DFT results

scheelite-type yttrium chromate(V), (001) surface, slab thickness = 8.4 Å; DFT-PBEsol; density of states within about 0.2 eV of the Fermi level: 0.438 states/eV per atom; spin polarisation near the Fermi level: 99.87 %; largest spin moment on one atom: 1.008 μB
Ni₂RuSi₆ in Immm, neutral interstitial Ru, calculated in a cell of 36 atoms; DFT-PBEsol; largest shift of a host atom: 0.158 Å
HfSe2 in P63/mmc, sheet, 1 layer; PBE+D3(BJ); mean distance to the nearest neighbour: 2.694 Å; height between the outermost atoms: 3.370 Å; lattice constant a: 3.641 Å
hexagonal Laves phase Al₂Hf, neutral Hf-site vacancy, calculated in a cell of 36 atoms; DFT-PBE (remark: doubtful: the average over energy may be far from the value at the Fermi level itself, and can even change the other way); density of states within about 0.4 eV of the Fermi level: 0.363 states/eV per atom
Pd3NiGe2Si2 in Pm; MACE-MPA-0 (machine-learned potential); volume: 14.9 Å³/atom
(110)-oriented antifluorite magnesium silicide surface, slab thickness = 4.5 Å; DFT-PBE; electron affinity: 3.23 eV
(110)-oriented ordered Mg₀.₅Cd₀.₅Se surface in I4̄2d, slab thickness = 10.6 Å; DFT-PBEsol; ionization potential: 6.00 eV
Ti₂Zr in P6̄m2, Mo dopant on a Zr site, 1/12 substitution; DFT-PBEsol; substitution energy: 0.09 eV